{"compound": "(11-20) Ge2Si3Sn surface", "space_group": "P3m1", "system": "6.0 Å film, hydrogen-capped", "method": "PBEsol", "ionization energy [eV]": 4.7}